DFT results

crystal; theory; TS Ta···O distance (bond cleavage) [angstrom]; absolute value of the transition-state imaginary frequency, frozen slab [cm-1]; net Bader charge of the adsorbate at the transition state [e]; change in forward activation energy on including zero-point energy [eV]
the reaction Ta(CH3O)3(NH)* → Ta(CH3O)2(NH)* + CH3O* on N-terminated ε-TaN(10-11); rev-vdW-DF2; 2.85; 141; -0.55; -0.05